DFT results

crystal  space group  case  method  remark  E_vac − E_VBM [eV]
BeGa2Te4 (100)  I-4  -  r²SCAN  -  5.39
Mg3SeS2 (010)  Cc  -  r²SCAN  -  6.56
MgSiAsP  Cc  (010) surface  r²SCAN  -  5.59
aluminium phosphate (AlPO4)  I-4  (100) surface plane  r²SCAN  -  8.75
ZnAlAsS (11-20)  R3m  -  r2SCAN+rVV10  -  5.76
forsterite (magnesium orthosilicate)  -  (100) surface plane  r²SCAN  -  5.84
Ag2CrF8  P-1  (10-1) surface  r²SCAN  -  8.49
Ca3SbN (110)  Pm-3m  -  r2SCAN+rVV10  -  2.00
rhombohedral Lu6UO12 (0001)  -  -  r²SCAN  -  6.08
Mg2CdZn2Te5 (30-1)  C2  -  r2SCAN+rVV10  -  5.70
Er2CuGe4O12 (010)  P-1  -  r²SCAN  4f levels left out  7.70
YGaO3  R-3  (2-1-13) surface  r²SCAN  -  5.97
BiSn3Te4  R-3m  (10-17) surface  r2SCAN+rVV10  -  4.61
Ba2ZnS3 (013)  Pnma  -  r²SCAN  -  4.62
Zn2GeTe4  I-42m  (101) surface  r2SCAN+rVV10  -  5.39
Rb3SbSe4 (010)  Pnma  -  r2SCAN+rVV10  -  4.39
potassium orthonitrate (K3NO4)  Pnma  (011) surface plane  r²SCAN  -  3.07
Cd2ZnSe3  Imm2  (100) surface  r²SCAN  -  5.93
PaVO5  C2/c  (110) surface  r2SCAN+rVV10  -  8.79
Y6TeO12 (0001)  R-3  -  r2SCAN+rVV10  -  6.29
chalcopyrite cadmium silicon phosphide (110)  -  -  r²SCAN  -  5.73
SrPrVO4 (110)  I4mm  -  r²SCAN  4f levels left out  3.31
YGaN2 (110)  Pmc2_1  -  r²SCAN  -  3.67
trirutile nickel antimonate (110)  -  -  r2SCAN+U  -  7.25
Cs2K2Cd3O5 (010)  P-1  -  r²SCAN  -  2.38
RbAlSi3O8 (100)  P-1  -  r²SCAN  -  5.95
NaAuP (010)  Cmce  -  r2SCAN+rVV10  -  3.74
RaW3O10 (100)  P2_1/c  -  r²SCAN  -  7.50
LiZn2AlSe4 (102)  I-42m  -  r²SCAN  -  6.02
CdAl12O19 (10-10)  P6_3/mmc  -  r2SCAN+rVV10  -  6.15
monocalcium aluminate (CaAl2O4)  Fd-3m  (100) surface plane  r²SCAN  -  5.41
Al2BiP  I-42d  (110) surface  r²SCAN  -  5.11